Ba2Au3Si [Pmm2] by DFT (PBEsol) → bulk modulus 56 GPa
SnHgAg₂S₂TeSe [#1] by MACE-MPA-0 (machine-learned potential) → bulk modulus 39 GPa